S3 Zr1 (space group P2_1/m), -3% strain applied along the [010] axis by rVV10 → total energy per atom referenced to zero strain 8.543 meV per atom, uniaxial tensile stress (negative in compression) -4.340 GPa
CaB2SiO6 (space group R-3), -1% biaxial strain in the (11-20) plane by r²SCAN → total energy per atom referenced to zero strain 1.880 meV per atom, ⟨σ_∥⟩ (tension positive) -3.246 GPa
LiScAlBiO6 (space group R3), -3% uniaxial strain along [1-100] by PET-OMat-S (machine-learned potential) → total energy per atom referenced to zero strain 5.712 meV per atom, uniaxial tensile stress (negative in compression) -5.413 GPa
ordered Sc0.5Al0.5N (space group P-4m2), +1% (001) biaxial strain by SCAN → total energy per atom referenced to zero strain 1.631 meV per atom, ⟨σ_∥⟩ (tension positive) 2.041 GPa
ScZr2MgN (space group P4/mmm), +0.8% biaxial strain in the (001) plane by PET-OMat-S (machine-learned potential) → total energy per atom referenced to zero strain 1.868 meV per atom, ⟨σ_∥⟩ (tension positive) 1.995 GPa
pyrite-type SnO2 (space group Pa-3), +0.75% shear strain between [110] and [001] by PET-MAD-S 1.6 (machine-learned potential) → total energy per atom referenced to zero strain 0.228 meV per atom, shear stress τ 0.907 GPa
Ag2CuSbTe4 (space group I-42m), -1% uniaxial strain along [100] by PET-OMAD-S (machine-learned potential) → total energy per atom referenced to zero strain 0.180 meV per atom, uniaxial tensile stress (negative in compression) -0.179 GPa
Ba2SrCu3O6 (space group C2/m), +1.6% biaxial strain in the (100) plane by PET-OMAD-S (machine-learned potential) → total energy per atom referenced to zero strain 4.944 meV per atom, ⟨σ_∥⟩ (tension positive) 3.427 GPa
α-CaF2, [110], [001] shear strain component = +2.25% by GGA-PBEsol → total energy per atom referenced to zero strain 0.688 meV per atom, shear stress τ 0.738 GPa
Hg1 S4 Te2 Zn5 (space group R3), [11-20], [0001] shear strain component = +1.5% by PET-OMAD-S (machine-learned potential) → total energy per atom referenced to zero strain 0.335 meV per atom, shear stress τ 0.316 GPa
Ruddlesden-Popper Ba2ZrO4 (space group I4/mmm), +2% uniaxial strain along [100] by rigid-ion Morse (force field) → total energy per atom referenced to zero strain 4.793 meV per atom, uniaxial tensile stress (negative in compression) 4.362 GPa
K1 La1 O6 Ti2 (space group C2/m), +1% strain applied along the [010] axis by r²SCAN → total energy per atom referenced to zero strain 0.817 meV per atom, uniaxial tensile stress (negative in compression) 1.542 GPa
B2 NiMn (space group Pm-3m), +1.5% strain applied along the [001] axis by MEAM (force field) → total energy per atom referenced to zero strain -1.209 meV per atom, uniaxial tensile stress (negative in compression) -2.390 GPa
Hf3 O8 Pb1 (space group Immm), -1% (001) biaxial strain by SevenNet-0 (machine-learned potential) → total energy per atom referenced to zero strain 3.696 meV per atom, ⟨σ_∥⟩ (tension positive) -4.605 GPa
Ag3 Ca1 Ga2 (space group Cmmm), -2% (001) biaxial strain by HSE06 (remark: doubtful) → total energy per atom referenced to zero strain 6.989 meV per atom
Br1 F3 Pd1 Rb1 Tl1 (space group Pm), -2% (001) biaxial strain by r²SCAN → total energy per atom referenced to zero strain 2.775 meV per atom, ⟨σ_∥⟩ (tension positive) -1.014 GPa
ordered Ga0.5Al0.25In0.25As0.75Sb0.25 (space group Cm), -1% (100) biaxial strain by GGA-PBEsol → total energy per atom referenced to zero strain 2.194 meV per atom, ⟨σ_∥⟩ (tension positive) -1.404 GPa
Hf1 S4 Sn1 (space group P-3m1), +1.5% (0001) biaxial strain by r2SCAN+D3(BJ) → total energy per atom referenced to zero strain 5.139 meV per atom, ⟨σ_∥⟩ (tension positive) 2.462 GPa
As1 Cd1 P1 Sn1 (space group I2_12_12_1), +1% (100) biaxial strain by PET-OMAD-S (machine-learned potential) → total energy per atom referenced to zero strain 1.185 meV per atom, ⟨σ_∥⟩ (tension positive) 0.706 GPa
Ag2 Cd1 Ge1 Se1 Te3 (space group Cm), under uniaxial strain of +2% in the [100] direction, other dimensions fixed by GGA-PBEsol → total energy per atom referenced to zero strain 2.497 meV per atom, uniaxial tensile stress (negative in compression) 1.329 GPa
antifluorite Ca2Sn, +2% strain applied along the [001] axis by r²SCAN → total energy per atom referenced to zero strain 2.762 meV per atom, uniaxial tensile stress (negative in compression) 1.268 GPa
ordered AlAs0.8Sb0.2 (space group I-4), -1.6% strain applied along the [001] axis by r²SCAN → total energy per atom referenced to zero strain 1.450 meV per atom, uniaxial tensile stress (negative in compression) -1.180 GPa
Bi1 K1 O2 (space group C2/c), +1% (010) biaxial strain by PET-MAD-S 1.6+D3(BJ) (machine-learned potential) → total energy per atom referenced to zero strain 1.177 meV per atom, ⟨σ_∥⟩ (tension positive) 1.014 GPa
hexagonal diamond Si (space group P63/mmc), -1% biaxial strain in the (11-20) plane by SCAN → total energy per atom referenced to zero strain 2.974 meV per atom, ⟨σ_∥⟩ (tension positive) -2.386 GPa